Computed values

[LDA] Zn6S3SeTe2 in #1, point defect As_S (site 1 of 3), substitution level 1/6 (remark: doubtful: it includes the strain energy of another functional's geometry): substitution energy = 2.00 eV
[PBEsol] Al4InAg3La2 in #115, point defect Au_Ag (5-fold site), substitution level 1/12: substitution energy = -1.13 eV
[HSE06] HgMgTe2 in #122, point defect As_Te, substitution level 1/20: substitution energy = 1.85 eV
[LDA] barium metaniobate in #55, point defect Pb_Nb, substitution level 1/8 (remark: doubtful: it includes the strain energy of another functional's geometry): substitution energy = 9.31 eV
[r2SCAN] CsCl-type ZnY, point defect Li_Zn, substitution level 1/16: substitution energy = 0.82 eV
[r2SCAN+SOC] CoHfGe2 in #129, point defect Ti_Hf, substitution level 1/8: substitution energy = 0.40 eV
[r2SCAN] ZnCd2Te3 in #9, point defect S_Te (site 2 of 3), substitution level 1/18: substitution energy = -0.41 eV
[r2SCAN] Al4AgAu3La2 in #21, point defect Sn_Al (site 2 of 3), substitution level 1/12: substitution energy = 0.38 eV
[PBEsol] MnFeSi4 in P4/mmm, Ge substituting for Si (next to 4 Mn and 1 Si), 1 in 36: substitution energy = 0.66 eV
[MACE-MPA-0+D3(BJ) (machine-learned potential)] cubic barium zirconate in #221, point defect Mg_Ba, substitution level 1/8: substitution energy = 2.65 eV
[PET-OMAD-S (machine-learned potential)] IrY4Mg3 in #123, point defect Sc_Y (14-fold site), substitution level 1/16: substitution energy = 0.15 eV
[HSE06] rhombohedral AlBiO3 in #161, point defect Te_Al, substitution level 1/8: substitution energy = 9.90 eV
[HSE06] Ru2Ca2O7 in #141, point defect Se_O (next to 4 Ca), substitution level 1/28: substitution energy = 4.24 eV
[MS1] ZnCa2TeO6 in #146, point defect Sb_Ca (site 1 of 2), substitution level 1/6 (remark: doubtful: it includes the strain energy of another functional's geometry): substitution energy = 6.01 eV
[HSE06] TiCu8 in I4/mmm, Pt substituting for Cu (next to 10 Cu and 2 Ti), 1 in 24 (remark: doubtful: it includes the strain energy of another functional's geometry): substitution energy = -1.80 eV
[HSE06] Ir4La2AsP3 in #115, point defect Ge_As, substitution level 1/4: substitution energy = 0.24 eV